Computed values

(010) SnGe₂SeTe₂ surface [Cm, monoclinic], 4.2 Å film; PW91; ionization energy 4.49 eV
Ba₃NaN [P6₃/mmc, hexagonal]; vdW-DF-cx; density of states within about 0.2 eV of the Fermi level 0.703 states/eV per atom
HgZnS2 [P3m1], (11-20) surface, 5.9 Å film; PBEsol; mean distance to the nearest neighbour 2.322 Å; distance between the film's outermost nuclei 4.428 Å; shortest distance between two atoms 2.244 Å
SnGeS2Se2 [Pm], sheet, 3 layers; r²SCAN+rVV10 (remark: doubtful); electron affinity 5.51 eV